formula, symmetry, functional, absorption cross section per unit volume of a small sphere in water from 400 to 700 nm [μm²/μm³], absorption cross section per unit volume of a small sphere in water from 700 to 1350 nm [μm²/μm³]
Mg4Ga, Imma, r²SCAN, 5.2, 1.7
Ba-Mg-Ag compound BaMg2Ag, No. 63, r²SCAN, 21, 6.8
Mg6Ag5In, Immm, r²SCAN, 9.0, 3.1
Mg-Pt compound MgPt4, No. 87, r²SCAN, 11, 3.3